Simulation summary

| Compound | Symmetry | System | Functional | Result |
|---|---|---|---|---|
| trigonal NbTiCl | P-3m1 | - | vdW-DF-cx | average volume per atom 18.3 Å³/atom |
| cubic TiBa<sub>2</sub>PoO<sub>6</sub> | Fm-3m | - | r2SCAN, harmonic | lowest zone-centre optical mode frequency calculated with r2SCAN (negative if imaginary) -108 cm^-1; max. phonon frequency at q = 0 (r2SCAN, without NAC) 739 cm^-1; ω<sub>min</sub> at cell-doubling q-points (r2SCAN, negative if imaginary) -107 cm^-1; r2SCAN most negative phonon frequency (0 if no imaginary modes) -108 cm^-1; maximum phonon frequency (r2SCAN) 739 cm^-1; frequency of the octahedral tilting phonon from r2SCAN (imaginary values given as negative) -26 cm^-1 |
| trigonal Sr8LaMn | P-3m1, trigonal | - | r2SCAN | average volume per atom 51.6 Å³/atom |
| Be2CoO3 | Cmc21 | transition: Néel | r2SCAN+U fit to orders | Curie–Weiss temperature Θ<sub>CW</sub> from exchange parameters fitted to magnetic orderings -61 K |